First-principles data

Mg$_2$YIn$_3$ in C2/m, no. 12, substitutional Sn impurity at the In site (SnIn) (next to 4 In, 4 Mg and 4 Y), 1 out of 18 by mBEEF (remark: doubtful: it includes the strain energy of another functional's geometry) → substitution energy -0.18 eV
GeSi2 in Pm, Sb substituting for Si (site 4 of 8), 1 in 16 by AM05 (remark: doubtful: it includes the strain energy of another functional's geometry) → substitution energy 0.87 eV
Na2CdBr4 in Cmmm, Pb substituting for Na, 1 in 8 by PET-MAD-S 1.6 (machine-learned potential) → substitution energy 2.32 eV
HfCo$_4$Ag in F$\bar{4}$3m, no. 216, substitutional Pb impurity at the Ag site (PbAg), 1 out of 4 by DFT (PBEsol) → substitution energy 0.47 eV
YAlN$_2$ in P$\bar{4}$m2, no. 115, substitutional Sn impurity at the Al site (SnAl), 1 out of 8 by r2SCAN meta-GGA → substitution energy 3.42 eV
Sc$_2$GeTe in P6$_3$/mmc, no. 194, substitutional P impurity at the Ge site (PGe), 1 out of 8 by DFT (PBEsol) → substitution energy -1.66 eV
YMn6Ga2Sn4 in P6/mmm, Pb substituting for Sn (8-fold site), 1 in 12 by SCAN+rVV10 (remark: doubtful: it includes the strain energy of another functional's geometry) → substitution energy 0.65 eV
Ta$_5$W$_3$ in P4/mmm, no. 123, substitutional Pb impurity at the Ta site (PbTa) (site 3 of 3), 1 out of 20 by r2SCAN+SOC → substitution energy 2.11 eV
CaMgPd$_2$Si$_2$ in P$\bar{3}$m1, no. 164, substitutional Au impurity at the Pd site (AuPd), 1 out of 18 by rev-vdW-DF2 (remark: doubtful: it includes the strain energy of another functional's geometry) → substitution energy 0.28 eV
Ba$_3$AlSb$_2$O$_9$ in P$\bar{3}$m1, no. 164, substitutional C impurity at the O site (CO) (next to 2 Sb), 1 out of 18 by DFT (PBEsol) → substitution energy 6.95 eV
TiCr$_2$ in Fd$\bar{3}$m, no. 227, substitutional Si impurity at the Cr site (SiCr), 1 out of 16 by optB86b-vdW (remark: doubtful: it includes the strain energy of another functional's geometry) → substitution energy -1.18 eV
InGaSb$_2$ in Pmc2$_1$, no. 26, substitutional Al impurity at the In site (AlIn), 1 out of 8 by DFT (PBEsol) → substitution energy -0.08 eV
IrPd$_3$Ge$_2$Si$_2$ in Pm, no. 6, substitutional Bi impurity at the Ge site (BiGe) (site 1 of 2), 1 out of 8 by DFT (PBEsol) → substitution energy 1.65 eV
TaSi$_2$C$_3$ in Cm, no. 8, substitutional Sc impurity at the Ta site (ScTa) (site 2 of 2), 1 out of 6 by r2SCAN+SOC → substitution energy -1.36 eV
Sr3Sn2O7 in Cmcm, Bi substituting for Sr (5-fold site), 1 in 6 by MACE-MPA-0 (machine-learned potential) → substitution energy 4.90 eV
ZrMo$_2$VS$_8$ in Imm2, no. 44, substitutional In impurity at the Mo site (In$_{\mathrm{Mo}}$), 1 out of 4 by PET-OMat-S (machine-learned potential) (remark: doubtful: it includes the strain energy of another functional's geometry) → substitution energy 4.07 eV
La$_5$CoSn in P4/mmm, no. 123, substitutional Rh impurity at the Co site (RhCo), 1 out of 4 by HSE06 hybrid DFT → substitution energy -2.31 eV
Sc$_3$InAl$_3$N$_7$ in Cm, no. 8, substitutional Pb impurity at the Sc site (PbSc) (site 3 of 3), 1 out of 9 by DFT (PBEsol) → substitution energy 7.74 eV
zirconium disilicide in C2/c, no. 15, substitutional Na impurity at the Zr site (NaZr), 1 out of 10 by HSE06 hybrid DFT → substitution energy 3.85 eV
Hg$_3$Zn$_2$Te$_5$ in Cm, no. 8, substitutional Se impurity at the Te site (SeTe) (site 4 of 5), 1 out of 15 by SOGGA (remark: doubtful: it includes the strain energy of another functional's geometry) → substitution energy -0.14 eV
Mg3Co4Si4 in I-43m, Zn substituting for Mg, 1 in 12 by optB88-vdW (remark: doubtful: it includes the strain energy of another functional's geometry) → substitution energy 0.81 eV
Sc$_2$VNi$_9$ in P4/mmm, no. 123, substitutional Nb impurity at the vanadium site (Nb$_{\mathrm{V}}$), 1 out of 4 by N12 (remark: doubtful: it includes the strain energy of another functional's geometry) → substitution energy -0.36 eV
hexagonal gallium(III) sulfide, substitutional Te impurity at the Ga site (TeGa) (site 1 of 2), 1 out of 12 by HSE06 hybrid DFT (remark: doubtful: it includes the strain energy of another functional's geometry) → substitution energy 3.48 eV
CuInHfSe$_4$ in Imma, no. 74, substitutional Zn impurity at the Cu site (ZnCu), 1 out of 4 by HSE06 hybrid DFT (remark: doubtful: it includes the strain energy of another functional's geometry) → substitution energy -0.13 eV